Compound, Symmetry, Case, Theory, Remark, Result
monoclinic ZrO₂, P2₁/c, "tantalum on the zirconium site next to nitrogen on the oxygen site (TaZr–NO), charge +1, spin 1/2, on the O site with 3 Zr at a mean 2.09 Å, about C1 symmetry, nucleus: Zr with 6 O at 2.06 to 2.25 Å and 1 N at 2.18 Å, 2.18 Å from the atom with the most spin", DD-PBE0 on HSE06 geometries, hardly checked against measurements for such a metal; this charge is never the stable one; the isotropic part is numerically unsure by about 3 MHz; the isotropic part lacks core polarization, ⁹¹Zr Fermi contact term A_iso 11.9 MHz
nitrogen in-diffusion at the Si/Ti-terminated C54-TiSi₂(131) surface, -, "axes a < b < c, 1.4 N atoms/nm², from the most stable surface site to the most stable site at most 2.15 Å below the surface", BEEF-vdW on rescaled rev-vdW-DF2 geometries, not checked against measurements, overall classical barrier height (ZPE excluded) 1.48 eV
ZrN, Fm3̄m, interstitial osmium (Osᵢ), DFT (r2SCAN), not checked against measurements; it pushes an atom of N off its site, heat of solution of Os from bulk osmium 9.84 eV
"dissociation of H from adsorbed BH₂OC(CH₃)(CHC(CH₃)(O)), leaving BHOC(CH₃)(CHC(CH₃)(O))* with H* also adsorbed, at Mo(111)", -, -, harmonic transition-state theory on rev-vdW-DF2, "this method missed its lab check on barriers; a lower, chelated state may have been missed", "200 °C forward rate constant, log10(k/s⁻¹) 13.0; 300 °C forward rate constant, log10(k/s⁻¹) 13.1; 400 °C forward rate constant, log10(k/s⁻¹) 13.1"
α-Al2O3, R-3c, "Hg on Al's site, charge +2, spin 1/2, about C1 symmetry, nucleus: O with 3 Al at 1.87 to 2.04 Å and 1 Hg at 2.18 Å, with the most spin", PBEsol on HSE06 geometries, -, a_iso(¹⁷O) -27.2 MHz; ¹⁷O dipolar hyperfine coupling T (A∥ = a_iso + 2T) -45.0 MHz; ¹⁷O quadrupole coupling constant -4.28 MHz; Voronoi spin population of the atom 0.271 electrons
ZrHfO₄, Pc, "magnesium on the hafnium site next to lanthanum on the hafnium site (MgHf–LaHf), polar orthorhombic phase, Hf and Zr in alternate (001) planes, charge -1, atom: O with 1 O at 1.51 Å, 1 Hf at 2.18 Å, 1 Mg at 2.23 Å and 1 Zr at 2.38 Å, 2.2 Å from the defect", DFT (r2SCAN), -, ground-state q_Bader(O) -0.78 e; defect-induced change in the Bader charge on oxygen 0.54 e
gaseous YCp2, -, name: bis(cyclopentadienyl)yttrium, binary-encounter-Bethe (BEB) theory on G0W0 levels//ωB97X-D3(BJ), not checked against measurements, Maxwellian electron-impact ionization rate coefficient at Te = 2 eV 4.9e-15 m³/s; Maxwellian electron-impact ionization rate coefficient at Te = 3 eV 1.9e-14 m³/s; Maxwellian electron-impact ionization rate coefficient at Te = 5 eV 7.1e-14 m³/s; Maxwellian electron-impact ionization rate coefficient at Te = 10 eV 2.6e-13 m³/s
β-Si₃N₄, P6₃/m, "silicon on the nitrogen site next to magnesium on the silicon site (SiN–MgSi), ground-state structure at each charge state q", hybrid DFT (HSE06), the supercell may bias an open shell's anisotropy; not checked against measurements, "formation energy change ΔE_form of the defect in charge state 0 for a -1.5% hydrostatic change in cell volume 158 meV; formation energy change ΔE_form of the defect in charge state 0 for a +1.5% hydrostatic change in cell volume -170 meV; change in defect formation energy at -2% biaxial strain in the (001) plane for charge state 0 626 meV; change in defect formation energy at +2% biaxial strain in the (001) plane for charge state 0 -746 meV; ΔE_form (-1% strain, uniaxial stress ∥ [100], q = 0, most stable orientation) 56 meV; ΔE_form (+1% strain, uniaxial stress ∥ [100], q = 0, most stable orientation) -170 meV"
vitreous GeO₂, -, "one He atom, at one cell's bottleneck, in a ring of 6 Ge and 6 O atoms, centred 2.1 Å from the nearest atom of the undisturbed glass, closest contact He to O 2.43 Å", r2SCAN+rVV10, a learned potential made the glass, "hop length d over the migration barrier 6.4 Å; max. net displacement of a matrix atom in the diffusion jump 0.1 Å; diffusion barrier of that individual hop from its less stable site, with coarser settings 0.16 eV; activation energy for that single hop out of the deeper well (coarser computational settings) 0.21 eV"
hexagonal La₂O₃, -, "nickel on the lanthanum site (NiLa), spin state with total moment 3 μB for defect charge 0 and 2 μB for defect charge -1", DD-r2SCAN, such values missed their lab check, "Eem^vert (e⁻ capture, initial q = 0) 2.60 eV; vertical excitation energy from the defect level to the CBM, initial charge state -1 5.40 eV"
"hydroxylated wurtzite ZnO(0001), with 5.6 bridging OH per nm²", -, "I atom (bonded to Zn of the surface; accepting an H bond from O; one of 2 alike) of reacted SiH2I2 (split into SiH2 (on O) and 2 × I (on Zn)), coverage 0.92 per nm²", r2SCAN ΔSCF on r2SCAN+rVV10 geometries, not checked against measurements; the slab has an unscreened polarization field; other products may be lower, I 3d5/2 XPS chemical shift referenced to the I atom bonded to Si in the free SiH₂I₂ molecule -4.12 eV; initial-state contribution to the I 3d5/2 core-level shift relative to I bonded to Si in gas-phase SiH₂I₂ -2.63 eV; final-state component ΔE_final of the I 3d5/2 shift from I bonded to Si in SiH₂I₂ gas -1.49 eV
β-Ga2O3, C2/m, "Ti on Ga's site next to a vacancy of O, on the Ga site with 6 O neighbours at a mean 2.00 Å and the O site with 4 Ga neighbours at a mean 2.01 Å, net spin 0 μB at charge +3 and 1 μB at charge +2", hybrid DFT (HSE06), "one charge is never the lowest (negative U); the pair isn't bound at some charges; such barriers missed their lab check, and real ones can be far lower", "Eb (Marcus), electron capture, q = +3 0.02 eV"
"amorphous mixed oxide of indium, gallium and zinc in the atomic proportions 1:1:2", -, "Zn atom (bonded to 4 O; 3.38 Å from the defect) at an O vacancy (charge 0; the missing O was bonded to 1 In, 1 Ga and 2 Zn; nearest metals Zn at 1.8 Å, In at 1.9 Å, Zn at 1.9 Å, Ga at 2.5 Å and Zn at 3.4 Å)", DFT (r2SCAN), such values missed their lab check; a learned potential made the glass, ⁶⁷Zn NMR quadrupolar coupling parameter C_Q -24.6 MHz; quadrupolar asymmetry parameter ηQ 0.57
elementary step Al(CH₃)₂Cl* → Al(CH₃)Cl* + CH₃* on IrAl(110) (Al/Ir termination) precovered with 9.8 F per nm², -, A = 1.02 nm², harmonic transition-state theory on r2SCAN+rVV10//rev-vdW-DF2, "the same calculation in rev-vdW-DF2 missed its lab check on clean surfaces' barriers; the layer has a lower arrangement that the search missed; the barrier may be too high, as the path starts above the reactants' lowest state; the saddle has no imaginary mode on a rigid slab; the surface itself rearranges; the layer rearranges into a higher form than its reference, and a lower one may exist; the search may have missed a lower arrangement of the layer; may include a further rebuilding of the surface; an earlier saddle may be higher; may be too fast, as any rise to the separated fragments isn't counted; further bonds break past the saddle", "log10 γ (reaction probability per gas-phase collision with the surface, no blocking by the layer, 300 °C) 0.0"
Pt(cyclo[CH₂CH₂CHCHCH₂CHCHCH])(CH₃)₂* on the Pt(111) surface, -, -, rev-vdW-DF2, "an adsorbate's ring lies on the surface, and has nearly left its metal", q_ads (Bader) 0.37 e; Δφ on adsorption at 1.69 nm² per adsorbate -1.11 eV; highest harmonic vibrational frequency of the adsorbate 3031 cm-1
alpha-quartz SiO₂, P3₂21, "oxygen monovacancy next to an oxygen monovacancy (VO–VO), total spin moment of 1 μB in the +1 charge state and 0 μB in the 0 charge state, with a metastable structure in the +1 charge state", hybrid DFT (HSE06), "one charge is never the lowest (negative U); the carrier changes its orbital on the way; from an extrapolated curve; such barriers missed their lab check, and real ones can be far lower", "classical barrier for electron capture at charge state +1 (configuration-coordinate diagram) 2.13 eV; Eb,p (classical, CC diagram, q = 0 before capture) 0.00 eV"
the reaction CH3CH(CH3)OH* → CH3CH(CH3)O* + H* on Ir(111) precovered with 3.1 acac per nm², -, "1.61 nm² cell, acac: acetylacetonate", RPBE//rev-vdW-DF2, the layer has a lower arrangement that the search missed; the search may have missed a lower arrangement of the layer; it binds differently on the clean surface; the clean surface's cell may differ in width, "transition-state energy relative to that on the clean surface, both referenced to the gas phase 1.61 eV"
Cu on Si's site near the interface of pseudomorphic Si0.75Ge0.25 on Si(001), -, "2.0 Å into the Si0.75Ge0.25 from interface 1, at a site bonded to 4 Si, Fermi level at the VBM of Si0.75Ge0.25, against fcc Cu and Si", hybrid DFT (HSE06), one site in one model; a hybrid's energy for a metal is a doubtful reference; not checked against measurements, E_form(q = +1) 2.69 eV; E_form(q = 0) 2.63 eV; E_form(q = -1) 2.85 eV; E_form(q = -2) 3.57 eV; E_form(q = -3) 4.65 eV
Zn₂SnO₄ (P₄₁₂₂) doped with Sb on 6.25% of the Sn sites (7.7×10²⁰ cm⁻³), -, "periodically doped with neutral impurities, r2SCAN cell parameters from before doping, excluding SOC", LAK on r2SCAN geometries, not checked against measurements, "dopant-induced VB edge shift (host-core reference) -0.030 eV; spectral weight PKm(k) of the valence band edge state 98 %; proportion of the VBM wavefunction residing on Sb 0.0 %; CBM shift upon doping, with host-core alignment -0.087 eV; CBM spectral weight 99 %; Sb character of the CBM 3.4 %"
2H-WSe₂, -, "selenium monovacancy next to tantalum on the tungsten site (VSe–TaW), 2H polytype, at the measured lattice, charge -1, atom: W with 5 Se at 2.50 to 2.54 Å and 1 Ta at 3.09 Å, 2.5 Å from the defect", r2SCAN ΔSCF, "such values missed their lab check, which had only other elements", W 4f BE shift vs. pristine crystal -0.52 eV; initial-state contribution to the W 4f core-level shift relative to the perfect crystal -0.48 eV; screening contribution to the W 4f binding-energy shift with respect to the pristine crystal -0.04 eV
"amorphous mixed oxide of indium, gallium and zinc in the atomic proportions 3:1:1", -, "O atom (bonded to 3 In; 2.69 Å from the defect) at interstitial H (charge -1; as H on metal; nearest metals Zn at 1.9 Å, In at 1.9 Å, In at 2.1 Å, In at 3.1 Å and In at 3.2 Å)", DFT (r2SCAN), "not checked against measurements; a learned potential made the glass; usually not the lowest form at this charge; includes a lasting rearrangement of the glass; without the cell's charged background, about 0.2 eV higher per unit of positive charge; with the core hole its sign may differ", O 1s XPS binding energy shift (initial-state approximation) referenced to the mean of all O sites in the defect-free film -0.18 eV; initial-state O 1s core-level binding energy shift relative to the same atom in the defect-free structure 0.01 eV
interstitial H near the interface of amorphous HfO2 on monolayer WS2, -, "0.4 Å into the monolayer WS2 from interface 1, bonded to 1 O at charge +1, bonded to 1 Hf at charge -1", HSE06+D3(BJ), one site in one model; a metastable level; its depth differs with its charge; this method missed its lab check; includes rebonding, "vertical charge transition level (0 → -1, at the charge-0 geometry) above the valence band edge of monolayer WS₂ 1.99 eV; E_rel (q: 0 → -1, after the vertical transition) 1.36 eV; offset ΔQ of the potential energy minima in the configuration coordinate diagram, 0/-1 9.4 amu^½ Å"
gas-phase reaction GeH₂F₂ + HF → GeHF₃ + H₂, -, -, PW6B95-D3(BJ)//ωB97X-D3(BJ), the same calculation in ωB97M-V missed its lab check on activation energies, enthalpy of the singlet transition state relative to the separated reactants at 298 K 133.5 kJ/mol
"Si(100)-(2×1), with one H on each dimer atom", -, "band of the rock of CH3 bonded to O (mixed with the O-C stretch of CH3 bonded to O; 7 modes per cell) at the reacting site after the step Si-H* + Hf(OMe)4 → Si-Hf(OMe)3* + MeOH, 1.2 nm² cell", DFT-PBEsol, the product may have lower forms, intensity-weighted mean harmonic frequency 1144 cm-1